{"formula": "Al5Fe4", "sg": "P4/m, No. 83", "xc": "r2SCAN", "shear modulus [GPa]": 76, "Young's modulus [GPa]": 185}
{"formula": "InMgSe2", "sg": "I4/mmm, No. 139", "case": "non-spin-polarized", "xc": "r2SCAN+rVV10", "density [g/cm³]": 5.46, "cohesive energy [eV/atom]": 3.46, "states at Fermi level [per eV per atom]": 0.362}
{"formula": "HfSbSiSe6", "sg": "P-1", "xc": "r2SCAN+rVV10", "density [g/cm³]": 5.23, "energy above competing phases [meV/atom]": 67, "cohesive energy [eV/atom]": 4.09}
{"formula": "Ru2Fe4TaTi2Ge3", "sg": "I4/mmm, No. 139", "xc": "r2SCAN", "net magnetic moment [μB/atom]": 0.0}
{"formula": "CoAlB3O8H", "sg": "Fmm2, No. 42", "xc": "r2SCAN", "net magnetic moment [μB/atom]": 0.0}
{"formula": "TiZn4O5", "sg": "Cmc2_1, No. 36", "xc": "r2SCAN+U", "net magnetic moment [μB/atom]": 0.0}
{"formula": "Zn4As2Se", "sg": "C2, No. 5", "xc": "r2SCAN+rVV10", "density [g/cm³]": 5.60, "energy above competing phases [meV/atom]": 20, "cohesive energy [eV/atom]": 2.58}
{"formula": "Cr2MnS4", "sg": "C2/m, No. 12", "xc": "r2SCAN", "net magnetic moment [μB/atom]": 0.0, "experiment": "Cr2MnS4 (spinel, Fd-3m): saturation moment per atom = 0.171 μB (1.5 K, extrapolated to zero field, magnetization)"}
{"formula": "tephroite (Mn2SiO4)", "case": "(100)-oriented surface", "xc": "r2SCAN", "surface energy [J/m2]": 0.8}
{"formula": "Tc3SnCu3CaO12", "sg": "P2_1/m, No. 11", "xc": "r2SCAN+U", "volume [Å³/atom]": 11}
{"formula": "Co2SnGe", "sg": "P21/c", "xc": "r2SCAN", "density [g/cm³]": 8.81, "energy above competing phases [meV/atom]": 98, "cohesive energy [eV/atom]": 4.10, "states at Fermi level [per eV per atom]": 0.63}
{"formula": "AuFeV", "sg": "P4/nmm, No. 129", "xc": "PBEsol", "formation energy [eV/atom]": 0.0}
{"formula": "CuSiO3", "sg": "Pmma, No. 51", "case": "u: 8.6, double counting: following, bands: pbesol, kelvin: 600", "xc": "PBEsol+DMFT at 600 K with U = 8.6 eV, paramagnetic", "paramagnet's largest lasting local moment along one axis by DMFT [μB]": 0.80, "largest instantaneous local moment along one axis by DMFT [μB]": 0.93}
{"formula": "InCuO", "sg": "Pc, No. 7", "xc": "r2SCAN", "computed band gap [eV]": 0.0}
{"formula": "RuCo5La4", "sg": "C2, No. 5", "xc": "r2SCAN", "bulk modulus [GPa]": 68}
{"formula": "Li4Si3B4F28", "sg": "R3, No. 146", "xc": "HSE06", "computed band gap [eV]": 9.6}
{"formula": "ScC3Bi4", "sg": "R-3m, No. 166", "xc": "r2SCAN+rVV10", "volume [Å³/atom]": 23}
{"formula": "In3Pd11Co2S2", "sg": "I4/mmm, No. 139", "xc": "r2SCAN", "bulk modulus [GPa]": 151}
{"formula": "NiCo3Y6", "sg": "Cm, No. 8", "case": "(001)-oriented surface", "xc": "r2SCAN", "surface energy [J/m2]": 0.7}
{"formula": "Y2AlGe2", "sg": "Immm", "xc": "r2SCAN", "volume [Å³/atom]": 21}
{"formula": "Co2K2O3", "sg": "C2/m, No. 12", "xc": "r2SCAN", "volume [Å³/atom]": 17}
{"formula": "Fe5Ti4Gd", "sg": "P4/m, No. 83", "xc": "r2SCAN", "shear modulus [GPa]": 37, "Young's modulus [GPa]": 97}
{"formula": "Mo4Al2O9", "sg": "P-3, No. 147", "xc": "r2SCAN+U", "formation energy [eV/atom]": -2.4}
{"formula": "AlMn3Ta2", "sg": "R-3m, No. 166", "case": "(02-21)-oriented surface", "xc": "r2SCAN", "work function [eV]": 4.4}
{"formula": "HfMn3Rh4", "sg": "Im-3m", "case": "(321) surface", "xc": "r2SCAN", "surface energy [J/m2]": 2.3}
{"formula": "FeCu2F6", "sg": "C2/c, No. 15", "xc": "HSE06", "net magnetic moment [μB/atom]": 0.0}
{"formula": "MoGd2O5", "sg": "P2/m, No. 10", "xc": "r2SCAN", "formation energy [eV/atom]": -3.2}
{"formula": "FeNdTe3", "sg": "P4/nmm, No. 129", "xc": "r2SCAN+rVV10", "remark": "4f levels left out", "computed band gap [eV]": 0.0}
{"formula": "W4Ge3", "sg": "I4/mmm", "xc": "r2SCAN", "density [g/cm³]": 13.57, "energy above competing phases [meV/atom]": 299, "cohesive energy [eV/atom]": 5.92, "states at Fermi level [per eV per atom]": 0.38}
{"formula": "Y2LaP3", "sg": "P-3m1, No. 164", "xc": "r2SCAN+rVV10", "density [g/cm³]": 4.66, "energy above competing phases [meV/atom]": 16, "cohesive energy [eV/atom]": 5.77, "states at Fermi level [per eV per atom]": 0.07}
{"formula": "CdSnSb2", "sg": "P3m1", "xc": "r2SCAN+rVV10", "net magnetic moment [μB/atom]": 0.0}
{"formula": "TaFe3Co8Ga4", "sg": "P4/mmm", "xc": "r2SCAN", "remark": "the magnetic order is undecided", "largest atomic moment [μB]": 3.13, "magnetisation [T]": 1.08, "size of the spin polarisation at Fermi level [%]": 38, "lead of parallel spins over the best other order [meV per magnetic atom]": 4}